Crystal	Space group	Case	Theory	Result
D019 WIr3	P6_3/mmc, No. 194	Ni_W, site fraction 1/6	PBEsol+DMFT	largest lasting moment of a d shell in the paramagnet 0.415 μB; largest instantaneous moment of a d shell 1.057 μB
layered LiMoO2	R-3m, No. 166	(10-10) surface, 4.8 Å thick film	PBEsol+DMFT	largest lasting moment of a d shell in the paramagnet 0.195 μB; largest instantaneous moment of a d shell 1.651 μB; mass enhancement of the quasiparticles 1.163
SrMn2C2 (strontium manganese carbide)	I4/mmm, No. 139	(100) surface, 5.3 Å thick film	PBEsol+DMFT	largest lasting moment of a d shell in the paramagnet 2.220 μB; largest instantaneous moment of a d shell 2.757 μB
Mo1 Se2 Te2 V1	P3m1, No. 156	Sb_Mo, site fraction 1/4	PBEsol+DMFT	largest lasting moment of a d shell in the paramagnet 0.794 μB; largest instantaneous moment of a d shell 1.997 μB
Ti4RuAlN2 (titanium ruthenium aluminum nitride)	P-6m2, No. 187	Sn_Ru, site fraction 1/4	PBEsol+DMFT	largest lasting moment of a d shell in the paramagnet 0.099 μB; largest instantaneous moment of a d shell 1.557 μB
Hf1 O7 Si2 V1	C2, No. 5	neutral He_i, 33-atom simulation cell	PBEsol+DMFT	largest lasting moment of a d shell in the paramagnet 2.949 μB; largest instantaneous moment of a d shell 3.008 μB
Pt-Ni-Al compound Pt6Ni5Al	C2/m, No. 12	-	PBEsol+DMFT	largest lasting moment of a d shell in the paramagnet 0.388 μB; largest instantaneous moment of a d shell 1.064 μB; mass enhancement of the quasiparticles 1.705
CoPt3	Pm-3m	Ti substituting for Co, 25% Ti	PBEsol+DMFT	largest lasting moment of a d shell in the paramagnet 1.674 μB; largest instantaneous moment of a d shell 1.913 μB
Li4RuH6	R-3c	neutral O interstitial, 44-atom cell	PBEsol+DMFT	largest lasting moment of a d shell in the paramagnet 0.058 μB; largest instantaneous moment of a d shell 1.175 μB
Ga2Te5	I4/m	Nb substituting for Ga, 12.5% Nb	PBEsol+DMFT	largest lasting moment of a d shell in the paramagnet 1.769 μB; largest instantaneous moment of a d shell 2.272 μB
VZn7	Fm-3m	neutral Zn vacancy (next to 12 Zn), 32-atom cell	PBEsol+DMFT	largest lasting moment of a d shell in the paramagnet 1.767 μB; largest instantaneous moment of a d shell 2.624 μB
Hf4Zr2FeAs2 (hafnium zirconium iron arsenide)	Amm2, No. 38	-	PBEsol+DMFT	largest lasting moment of a d shell in the paramagnet 0.298 μB; largest instantaneous moment of a d shell 1.765 μB; mass enhancement of the quasiparticles 1.091
Rh4Co	R-3m	(11-20) surface, 4.0 Å film	PBEsol+DMFT	largest lasting moment of a d shell in the paramagnet 1.436 μB; largest instantaneous moment of a d shell 1.876 μB; mass enhancement of the quasiparticles 2.344
Sc-Mo-Cr compound ScMoCr4	F-43m, No. 216	-	PBEsol+DMFT	largest lasting moment of a d shell in the paramagnet 0.144 μB; largest instantaneous moment of a d shell 2.009 μB
Co2CuSi2 (cobalt copper silicide)	P4/mbm, No. 127	Ga_Si, site fraction 1/12	PBEsol+DMFT	largest lasting moment of a d shell in the paramagnet 0.083 μB; largest instantaneous moment of a d shell 1.308 μB
Co-Pd-Ni compound CoPd3Ni4	I4/mmm, No. 139	(100) surface, 3.7 Å thick film	PBEsol+DMFT	largest lasting moment of a d shell in the paramagnet 1.882 μB; largest instantaneous moment of a d shell 1.956 μB